Calculated properties

At the r²SCAN+rVV10 level, the etch step *Al + *OH + HCl(g) → *Al-Cl + H2O(g) (HCl turning OH into H2O; once the site has reacted with 1 HCl) on bare amorphous Al2O3 (at a site with one Al that starts bonded to O at 1.78, O at 1.79, O at 1.86, O at 1.89 and O at 1.90 Å, 1.11 nm² cell) (remark: one patch of a glass that a learned potential made) shows a top of the slab's occupied states relative to vacuum at the end of the step, with any evolved gas removed of -7.75 eV, an E_LUMO of the reacted slab (E_vac = 0, any gas product removed) of -3.31 eV and a Δμ⊥ per cell (outward positive, post-step minus pre-step surface, any gas product gone) of -0.14 e Å. According to RPBE, a single Pt adatom on Ni(100) has a minimum adatom–Ni distance in the ground-state adsorption geometry of 2.47 Å, a had at the global-minimum site (zero at the clean surface's outermost atom) of 1.72 Å, a Bader charge in the most favourable adsorption site of -0.46 e and an absolute value of the Hirshfeld-projected spin moment on the adatom, most stable site of 0.43 Bohr magnetons. At the DFT (r2SCAN) level, a Zn atom (bonded to 4 O; 3.39 Å from the defect) at an O vacancy (charge +2; the missing O was bonded to 1 In, 2 Ga and 1 Zn; nearest metals Zn at 2.2 Å, Ga at 2.3 Å, Ga at 2.4 Å, In at 2.5 Å and Zn at 3.4 Å) in non-crystalline In–Ga–Zn oxide with [In]:[Ga]:[Zn] = 3:1:2 (remark: such values missed their lab check; a learned potential made the glass) shows a zinc-67 quadrupolar coupling C_Q of 29.6 MHz and an asymmetry parameter of the nuclear quadrupole interaction of 0.30. At the r²SCAN on HSE06 geometries level, a Ta–N defect pair (Ta_Zr–N_O) in monoclinic zirconia [P21/c] (charge +1, spin 1/2, on the O site with 3 Zr at a mean 2.09 Å, about C1 symmetry, nucleus: Zr with 6 O at 2.06 to 2.25 Å and 1 N at 2.18 Å, 2.18 Å from the atom with the most spin) (remark: this charge is never the stable one) shows an atomic spin population (Voronoi partitioning) of -0.001 electrons. According to HSE06 on r²SCAN geometries, an O atom (bonded to 4 In; 3.41 Å from the defect) at an O vacancy holding two H (charge 0; as two H on metals; the missing O was bonded to 1 In and 2 Zn; nearest metals Zn at 2.0 Å, In at 2.1 Å, Zn at 2.3 Å, In at 3.4 Å and In at 3.4 Å) in non-crystalline In-Zn oxide of metal composition In:Zn = 2:1 (remark: such values missed their lab check; a learned potential made the glass; the sign means little, as η is near 1) has a ¹⁷O quadrupolar coupling constant C_Q of -2.63 MHz. According to rev-vdW-DF2, SiH3 adsorbed on Si-terminated IrSi(011) (axes b < a < c) carrying 15.3 preadsorbed Si per nm² (1.57 nm² cell) (remark: the layer is metastable) has a minimum Si(ads)-Si(surf) bond distance of 2.35 Å and a longest Si-H bond length in the adsorbate of 1.50 Å. At the transition-state theory on RPBE with r²SCAN+rVV10's prefactor level, Cr/Au(111) (single adatom, B step, triangular microfacet) (remark: the same calculation in r2SCAN+rVV10 missed its lab check on barriers; the prefactor is assumed, and may be tenfold off; only a scale, as the barrier is under 3 kT) shows a rate constant k(25 °C) per path for descent of the step by the exchange mechanism of 1.6e+11 s⁻¹, a rate constant k(100 °C) per path for descent of the step by the exchange mechanism of 2.7e+11 s⁻¹, a rate constant k(250 °C) per path for descent of the step by the exchange mechanism of 4.9e+11 s⁻¹ and a rate constant k(400 °C) per path for descent of the step by the exchange mechanism of 6.8e+11 s⁻¹. According to DLPNO-CCSD(T)/CBS//B3LYP-D4 plus ωB97M-V/SMD solvation, the aqueous reaction with reactants HF and Ge(OH)(GeH3)2(OGeH3) and products GeH3(OH) and GeF(OH)(GeH3)2 (undissociated molecules at 1 mol/L in pure water, no explicit solvent) (remark: checked against only a few measurements; the continuum hydrates HF too weakly) has a free-energy change ΔG from reactants to products at 25 °C of -31.4 kJ/mol. According to PBE0-D3(BJ)//ωB97X-D3(BJ), the gas-phase dissociative ionization e⁻ + SeH(OSiMe3) → Se(OSiMe3)⁺ + H + 2 e⁻ (remark: not checked against measurements) has a thermodynamic threshold energy at 0 K of 10.84 eV. At the r²SCAN+rVV10 level, the etch step ClF3(g) → ClF (near the surface, with no covalent bond to it) + 2 F (each on 1 Ru) (ClF3 breaking its Cl-F bond) on RuO2(110) at zero adsorbate coverage (1.18 nm² cell) (remark: not checked against measurements; no saddle was found; r2SCAN+rVV10's magnetism here may be an artefact) shows an activation energy from the initial state of 0.00 eV. At the CCSD(T)//ωB97X-D3(BJ) level, the gas-phase dissociative ionization e⁻ + WMe5 → WMe4⁺ + CH3 + 2 e⁻ (remark: not checked against measurements) shows a thermodynamic threshold energy at 0 K of 8.47 eV. According to dielectric-dependent r²SCAN hybrid on r²SCAN geometries, O substituting for C at the Si-core vacancy-type Frank partial dislocation in SiC (silicon carbide) [P63mc] (4H polytype, Burgers vector 1/4[0001], line along ⟨11-20⟩, fault plane (0001), lowest core structure found, one defect per 12.3 Å of line) (remark: the same calculation in r2SCAN missed its lab check in Si) has a binding energy to the dislocation (positive = attractive) for a mid-gap Fermi level, charge state 0 at the core and +2 in the bulk of 1.61 eV. At the DFT (r2SCAN) level, N on O's site next to a vacancy of O in β-Ga2O3 [C2/m] (on the O site with 4 Ga neighbours at a mean 2.01 Å and the O site with 4 Ga neighbours at a mean 2.01 Å, net spin 1 μB at charge +2 and 0 μB at charge +1, in a metastable form at charge +2) (remark: the host also self-traps holes; from an extrapolated curve; such barriers missed their lab check, and real ones can be far lower) shows a Marcus-theory energy barrier to hole capture, initial charge +1 of 0.19 eV. According to rev-vdW-DF2, MoHCp(CO)3 adsorbed on Mo(110) precovered with 11.4 O per nm² (1.75 nm² cell) (remark: this method missed its lab check on clean surfaces; a bond is so stretched that an adsorbate may be little more than its pieces; it may split as it lands; the layer has a lower arrangement that the search missed) has an adsorption energy, with more negative values meaning stronger binding of -2.89 eV. According to rev-vdW-DF2, the reaction Rh(acac)(cod)* + O* → Rh(cyclo[CH2CH2CHCHCH2CHCHCH])(acac)* + OH* on Rh(211) precovered with 7.9 O per nm² (1.78 nm² cell, acac: acetylacetonate, cod: 1,5-cyclooctadiene) (remark: this method missed its lab check on clean surfaces' barriers; the layer rearranges into a higher form than its reference, and a lower one may exist; the clean surface was searched harder than the layer; it binds differently on the clean surface; the clean surface's cell may differ in width) has a coverage-induced shift of the transition-state energy from its clean-surface value, both relative to the gas phase of 2.94 eV. At the r²SCAN+rVV10//rev-vdW-DF2 level, the reaction MoF2* + H* → MoF* + HF* on Si-terminated Mo5Si3(110) (remark: the same calculation in rev-vdW-DF2 missed its lab check; the saddle is only one stage's, and another may be higher; DFT didn't follow the whole path) shows an Ea relative to separately adsorbed reactants of 1.33 eV. At the DFT (r2SCAN) level, molybdenum-doped Ga2O3 in the α (R-3c) phase (Mo on 3.12% of Ga sites, 1.3×10²¹ Mo atoms per cm³) (periodic array of neutral dopants, at the undoped r2SCAN lattice, no spin-orbit coupling) (remark: not checked against measurements) shows a band centre of the minority-spin Mo d states in the conduction band above the VBM of 5.68 eV, a bottom of the minority-spin Mo d level in the conduction band above the valence band edge of 5.54 eV, an E_top(Mo d, minority spin, in CB) − E_VBM of 5.86 eV, an occupancy of the minority-spin Mo d resonance in the conduction band of 0.0 % and a share on Mo of the minority-spin Mo d level in the conduction band of 72 %. At the r²SCAN with semicore states level, an O atom (bonded to 2 In and 1 Ga at 1.80 to 2.10 Å) in amorphous In-Ga oxide (In:Ga = 1:1) (defect-free, quenched sample 6) (remark: such values missed their lab check; a learned potential made the glass) shows a ¹⁷O quadrupolar coupling constant C_Q of 3.75 MHz. At the rev-vdW-DF2 level, the elementary step SiIN(CH3)2* → N(CH3)2* + SiI* over Mo/Si-terminated MoSi2(110) (tetragonal phase) (remark: this method missed its lab check; an adsorbate has partly split) shows a forward activation barrier from the adsorbed reactant of 1.04 eV. According to hybrid DFT (HSE06), an Al vacancy near the SiO2/Al0.25Ga0.75N interface, polar faces of Al0.25Ga0.75N (0.6 Å into the Al0.25Ga0.75N from interface 1, the metal face, (0001), of Al0.25Ga0.75N against SiO2, at a site bonded to 3 N + 1 O) (remark: one site in one model; a metastable level; includes a wider rearrangement of the stack; a broken-symmetry spin state; this method missed its lab check; includes rebonding) has a vertical transition level relative to the valence band maximum of Al0.25Ga0.75N, q = +1 → 0 of 3.42 eV, a lattice relaxation energy following the vertical +1 → 0 transition of 1.33 eV and a configuration coordinate displacement ΔQ for the +1/0 transition of 22.4 amu^½ Å. At the r²SCAN with semicore states level, an O atom (bonded to 2 Ga and 2 Zn at 1.83 to 2.43 Å) in non-crystalline Ga-Zn oxide of metal composition Ga:Zn = 1:2 (defect-free, quenched sample 6) (remark: such values missed their lab check; a learned potential made the glass) shows a ¹⁷O quadrupolar coupling constant C_Q of 5.09 MHz. According to ωB97M-V//r²SCAN+rVV10, C2H4 adsorbate on hydroxylated monoclinic HfO2(-111) with surface densities of 2.3 nm⁻² terminal OH, 2.3 nm⁻² bridging OH and 2.3 nm⁻² H2O (coverage 0.76 per nm², intact) (remark: not checked against measurements) has an Ead (negative values indicate attraction to the surface) of -0.47 eV. According to HSE06 ΔSCF on r²SCAN+rVV10 geometries, a C atom (in C7H11HfN; bonded to 3 H and N; one of 2 alike) of the adsorbed product of the step O-H* + O-Hf(C5H5)(NMe2)2* → (O)2Hf(C5H5)(NMe2)* + HNMe2 (earlier: HfCp(NMe2)3 binds at O-H and loses NMe2 as HNMe2) on hydroxylated hexagonal La2O3(0001), with 10.0 OH per nm² (coverage 0.83 per nm²) (remark: its lab check passed, but had no case like this; one of several forms of this termination; the surface is metastable, as it has a lower form; the product may have lower forms; a little less sure, as it converged slowly) has a C 1s core-level binding energy (CLBE, from the surface's pre-adsorption vacuum level, aligned to one measured peak) of 289.87 eV. According to PBEsol ΔSCF on r²SCAN+rVV10 geometries, a surface P atom (bonded to 3 In, and to In of the adsorbate; 0.1 Å below the adsorbate-free surface's top heavy atom; one of 2 alike) beside the adsorbed product of the step InMe3 → InMe2* + Me* on InP(110) (clean surface) (coverage 0.68 per nm²) (remark: its lab check passed, but had no case like this; the product may have lower forms) has a P 2p3/2 core-level binding energy (CLBE, from the surface's pre-adsorption vacuum level, aligned to one measured peak) of 133.47 eV and a P 2p3/2 chemical shift referenced to the substrate's own P 2p3/2 line of -0.04 eV.